Calculated properties

- MgZnO2 [P3m1]: a fit to the RPA's screening (on r2SCAN's bands) inverse screening length 1.36 Å⁻¹
- W3Ti [Fm-3m, #225]: r²SCAN bulk modulus K 262 GPa